Simulation summary

compound; space group; theory; result; observed
B2TeSe2; Cmcm; r2SCAN+rVV10; formation energy 0.1 eV/atom; -
cubic V₂SiO₄; Fd3̄m, no. 227; r2SCAN+U; "spin polarisation of a current along its best direction 0.0 %; largest altermagnetic splitting 0.00 eV; mean altermagnetic splitting 0.000 eV; lead of the best altermagnetic order over the best other -7.7 meV per magnetic atom"; -
cubic ZrOs₂Zn; Fm3̄m, no. 225; DFT-r2SCAN; volume 16 Å³/atom; -
monoclinic Ca₂(CN₂)Te; P2/m, no. 10; r2SCAN+rVV10; "density 3.44 g/cm³; energy above competing phases 56 meV/atom; cohesive energy 5.33 eV/atom"; -
MnOF; P41212; DFT-PBE; magnetic moment 0.0 μB/atom; -
Sc3Co2NiC3; Ama2; DFT-r2SCAN; "largest atomic moment 1.40 μB; magnetisation 0.05 T; size of the spin polarisation at Fermi level 15 %; lead of parallel spins over the best other order -43 meV per magnetic atom"; -
β-BaZrF₆; -; DFT-PBE; formation energy -3.8 eV/atom; -
tetragonal KOs₂O₆; P4/mmm, no. 123; DFT-r2SCAN; calculated band gap 0.0 eV; KOs2O6 (β-pyrochlore, Fd-3m): band gap 0 eV (a metal, no gap)
orthorhombic MnO; Amm2, no. 38; r2SCAN+U; largest atomic moment 4.21 μB; MnO (Fm-3m): ordered moment 5 μB (for Mn, neutron diffraction)
MnFe2O6; P312; DFT-r2SCAN; magnetic moment 0.1 μB/atom; -
orthorhombic FeCl₃; Imm2, no. 44; HSE06+D3; magnetic moment 0.0 μB/atom; -
tetragonal Ba₂FeRuO₆; I4/mmm, no. 139; r2SCAN+U; formation energy -2.3 eV/atom; -
hexagonal Tc₃Ni; P6₃/mmc, no. 194; DFT-r2SCAN; volume 13 Å³/atom; -
hexagonal YAgSn; P6₃mc, no. 186; DFT-r2SCAN; volume 24 Å³/atom; -
hexagonal Cs₂ThO₃; P6₃/mcm, no. 193; r2SCAN+rVV10; "density 6.56 g/cm³; energy above competing phases 118 meV/atom; cohesive energy 5.36 eV/atom"; Cs2ThO3 (cubic): density 6.349 g/cm³ (theoretical (X-ray) density)
cubic K₂NaSb; F4̄3m, no. 216; HSEsol; "calculated least direct gap 1.40 eV; density 2.87 g/cm³; energy above competing phases 36 meV/atom"; -